Crystal, System, Method, Remark, Nuclear quadrupole coupling constant C_Q of ⁷¹Ga [MHz]
amorphous InGaZnO4 (cooled at 270 K/ps), "Ga atom (bonded to 4 O; 2.26 Å from the defect) at interstitial H (charge -1; as a hydroxyl; nearest metals Ga at 2.3 Å, Ga at 2.3 Å, Zn at 2.4 Å, Zn at 2.5 Å and In at 3.2 Å)", LAK on r2SCAN geometries, "such values missed their lab check; a learned potential made the glass; metals trap two of the electrons, and in HSE06 such forms are almost never as stable as charge +1; includes a lasting rearrangement of the glass; the sign means little, as η is near 1", -17.4